DFT results

hR3-CaSi2, negative charge carriers (e⁻) / r2SCAN + SOC (remark: The undoped crystal's own electrons and holes change the coefficient by 10 μV/K or more up to 10²¹ per cm³ at 300 K, up to 10²¹ at 600 K and up to 10²¹ at 900 K, and the second set's often at heavier doping and lower temperature too. Those values hang on the overlap, and on giving electrons and holes the same relaxation time. r2SCAN can close a real gap) / S (900 K, doping 1e+18 cm⁻³): -61 μV K⁻¹ / S (900 K, doping 1e+19 cm⁻³): -61 μV K⁻¹ / S (900 K, doping 1e+20 cm⁻³): -64 μV K⁻¹ / S (900 K, doping 1e+21 cm⁻³): -73 μV K⁻¹
CdCN3H6Br3 (C2/c, monoclinic), mobile holes (h⁺) / r2SCAN + SOC / S (900 K, doping 1e+18 cm⁻³): 779 μV K⁻¹ / S (900 K, doping 1e+19 cm⁻³): 580 μV K⁻¹ / S (900 K, doping 1e+20 cm⁻³): 382 μV K⁻¹ / S (900 K, doping 1e+21 cm⁻³): 181 μV K⁻¹
Be2GeSiAs4 (I-4), electrons / HSE06 + SOC / S (900 K, doping 1e+18 cm⁻³): -522 μV K⁻¹ / S (900 K, doping 1e+19 cm⁻³): -330 μV K⁻¹ / S (900 K, doping 1e+20 cm⁻³): -172 μV K⁻¹
Ba3S6ScY (R-3c, rhombohedral), negative charge carriers (e⁻) / HSE06 + SOC / S (900 K, doping 1e+18 cm⁻³): -721 μV K⁻¹ / S (900 K, doping 1e+19 cm⁻³): -522 μV K⁻¹ / S (900 K, doping 1e+20 cm⁻³): -323 μV K⁻¹ / S (900 K, doping 1e+21 cm⁻³): -112 μV K⁻¹
CdCu2GeSe2Te2 (C2, monoclinic), negative charge carriers (e⁻) / HSE06 + SOC / S (900 K, doping 1e+18 cm⁻³): -425 μV K⁻¹ / S (900 K, doping 1e+19 cm⁻³): -292 μV K⁻¹ / S (900 K, doping 1e+20 cm⁻³): -154 μV K⁻¹
Cu2P7 (C2/m), electrons / r2SCAN + SOC (remark: The undoped crystal's own electrons and holes change the coefficient by 10 μV/K or more up to 10¹⁹ per cm³ at 900 K, and the second set's often at heavier doping and lower temperature too. Those values hang on the gap, and on giving electrons and holes the same relaxation time. r2SCAN usually makes a gap too narrow. HSE06 gives these bands a gap of 1.29 eV) / S (900 K, doping 1e+18 cm⁻³): -268 μV K⁻¹ / S (900 K, doping 1e+19 cm⁻³): -472 μV K⁻¹ / S (900 K, doping 1e+20 cm⁻³): -288 μV K⁻¹ / S (900 K, doping 1e+21 cm⁻³): -111 μV K⁻¹
ZnTe (F-43m), electrons / r2SCAN + SOC / S (900 K, doping 1e+18 cm⁻³): -430 μV K⁻¹ / S (900 K, doping 1e+19 cm⁻³): -260 μV K⁻¹ / S (900 K, doping 1e+20 cm⁻³): -187 μV K⁻¹
orthorhombic BH4Li, negative charge carriers (e⁻) / r2SCAN + SOC / S (900 K, doping 1e+18 cm⁻³): -831 μV K⁻¹ / S (900 K, doping 1e+19 cm⁻³): -632 μV K⁻¹ / S (900 K, doping 1e+20 cm⁻³): -434 μV K⁻¹ / S (900 K, doping 1e+21 cm⁻³): -240 μV K⁻¹
CaO3Pt (Cmcm, orthorhombic), mobile holes (h⁺) / r2SCAN + SOC / S (900 K, doping 1e+18 cm⁻³): 845 μV K⁻¹ / S (900 K, doping 1e+19 cm⁻³): 652 μV K⁻¹ / S (900 K, doping 1e+20 cm⁻³): 453 μV K⁻¹ / S (900 K, doping 1e+21 cm⁻³): 254 μV K⁻¹
AlTaO4 (C2/m), holes / r2SCAN + SOC / S (900 K, doping 1e+18 cm⁻³): 850 μV K⁻¹ / S (900 K, doping 1e+19 cm⁻³): 652 μV K⁻¹ / S (900 K, doping 1e+20 cm⁻³): 454 μV K⁻¹ / S (900 K, doping 1e+21 cm⁻³): 259 μV K⁻¹
O3-NaO2Rh, negative charge carriers (e⁻) / r2SCAN + SOC / S (900 K, doping 1e+18 cm⁻³): -792 μV K⁻¹ / S (900 K, doping 1e+19 cm⁻³): -594 μV K⁻¹ / S (900 K, doping 1e+20 cm⁻³): -396 μV K⁻¹ / S (900 K, doping 1e+21 cm⁻³): -206 μV K⁻¹
AgAl2CuO4 (P-6m2, hexagonal), negative charge carriers (e⁻) / HSE06 + SOC / S (900 K, doping 1e+18 cm⁻³): -632 μV K⁻¹ / S (900 K, doping 1e+19 cm⁻³): -434 μV K⁻¹ / S (900 K, doping 1e+20 cm⁻³): -240 μV K⁻¹ / S (900 K, doping 1e+21 cm⁻³): -76 μV K⁻¹
kesterite Ag2S4SnZn, negative charge carriers (e⁻) / r2SCAN + SOC / S (900 K, doping 1e+18 cm⁻³): -410 μV K⁻¹ / S (900 K, doping 1e+19 cm⁻³): -226 μV K⁻¹ / S (900 K, doping 1e+20 cm⁻³): -87 μV K⁻¹
CaAlB3O7 (Cmme), holes / r2SCAN + SOC / S (900 K, doping 1e+18 cm⁻³): 841 μV K⁻¹ / S (900 K, doping 1e+19 cm⁻³): 642 μV K⁻¹ / S (900 K, doping 1e+20 cm⁻³): 444 μV K⁻¹ / S (900 K, doping 1e+21 cm⁻³): 246 μV K⁻¹
BaF7P (P-1, triclinic), negative charge carriers (e⁻) / r2SCAN + SOC / S (900 K, doping 1e+18 cm⁻³): -577 μV K⁻¹ / S (900 K, doping 1e+19 cm⁻³): -380 μV K⁻¹ / S (900 K, doping 1e+20 cm⁻³): -192 μV K⁻¹ / S (900 K, doping 1e+21 cm⁻³): -57 μV K⁻¹
ScSe3Si (R-3, rhombohedral), negative charge carriers (e⁻) / HSE06 + SOC / S (900 K, doping 1e+18 cm⁻³): -719 μV K⁻¹ / S (900 K, doping 1e+19 cm⁻³): -521 μV K⁻¹ / S (900 K, doping 1e+20 cm⁻³): -323 μV K⁻¹ / S (900 K, doping 1e+21 cm⁻³): -132 μV K⁻¹
O9Pb3TiZr2 (Cm, monoclinic), mobile holes (h⁺) / HSE06 + SOC / S (900 K, doping 1e+18 cm⁻³): 669 μV K⁻¹ / S (900 K, doping 1e+19 cm⁻³): 472 μV K⁻¹ / S (900 K, doping 1e+20 cm⁻³): 283 μV K⁻¹ / S (900 K, doping 1e+21 cm⁻³): 124 μV K⁻¹
Ba3F2In2O5 (I4/mmm, tetragonal), negative charge carriers (e⁻) / HSE06 + SOC / S (900 K, doping 1e+18 cm⁻³): -523 μV K⁻¹ / S (900 K, doping 1e+19 cm⁻³): -326 μV K⁻¹ / S (900 K, doping 1e+20 cm⁻³): -143 μV K⁻¹
ZrGeO4 (I41/a), holes / HSE06 + SOC / S (900 K, doping 1e+18 cm⁻³): 876 μV K⁻¹ / S (900 K, doping 1e+19 cm⁻³): 677 μV K⁻¹ / S (900 K, doping 1e+20 cm⁻³): 479 μV K⁻¹ / S (900 K, doping 1e+21 cm⁻³): 282 μV K⁻¹
BiO6PtSb (P-31c, trigonal), negative charge carriers (e⁻) / r2SCAN + SOC / S (900 K, doping 1e+18 cm⁻³): -744 μV K⁻¹ / S (900 K, doping 1e+19 cm⁻³): -546 μV K⁻¹ / S (900 K, doping 1e+20 cm⁻³): -348 μV K⁻¹ / S (900 K, doping 1e+21 cm⁻³): -151 μV K⁻¹
GeNa2O3 (Cmc21, orthorhombic), negative charge carriers (e⁻) / r2SCAN + SOC / S (900 K, doping 1e+18 cm⁻³): -530 μV K⁻¹ / S (900 K, doping 1e+19 cm⁻³): -334 μV K⁻¹ / S (900 K, doping 1e+20 cm⁻³): -153 μV K⁻¹
Al2GeSe (I-42d, tetragonal), negative charge carriers (e⁻) / r2SCAN + SOC / S (900 K, doping 1e+18 cm⁻³): -613 μV K⁻¹ / S (900 K, doping 1e+19 cm⁻³): -416 μV K⁻¹ / S (900 K, doping 1e+20 cm⁻³): -229 μV K⁻¹ / S (900 K, doping 1e+21 cm⁻³): -94 μV K⁻¹
ordered Mg0.25Hg0.75Te (P-43m, cubic), negative charge carriers (e⁻) / HSE06 + SOC / S (900 K, doping 1e+18 cm⁻³): -233 μV K⁻¹ / S (900 K, doping 1e+19 cm⁻³): -128 μV K⁻¹
NbO5Ta (Cc, monoclinic), mobile holes (h⁺) / HSE06 + SOC / S (900 K, doping 1e+18 cm⁻³): 812 μV K⁻¹ / S (900 K, doping 1e+19 cm⁻³): 614 μV K⁻¹ / S (900 K, doping 1e+20 cm⁻³): 417 μV K⁻¹ / S (900 K, doping 1e+21 cm⁻³): 226 μV K⁻¹